| formula | space group | theory | electron band mass [mₑ] |
|---|---|---|---|
| rhombohedral Ra<sub>4</sub>As<sub>3</sub>PH<sub>4</sub> | R3m | r2SCAN+D3(BJ) | 0.46 |
| RbHg2InSe4 | I222 | AM05 | 0.29 |